DFT results

Ga2BAlN3As (Pm) / DFT (r2SCAN) (remark: doubtful: the cell and its end members may not have kept one structure) / ΔE_mix vs. Pm Ga3AlN3As and Pm B3AlN3As -100.7 meV/atom